Simulation summary

crystal	symmetry	case	theory	remark	result
tetragonal Ag$_2$HgSiSe$_4$	I-42m	-	derived from HSE06, and from the study of doping limits (r²SCAN, against HSE06's band edges)	-	energy difference between the n-type and p-type doping limits 0.55 eV
Mo4N3	I4/mmm	(001) surface	r2SCAN meta-GGA	perhaps lowered by a distortion	specific surface energy 1.21 J/m²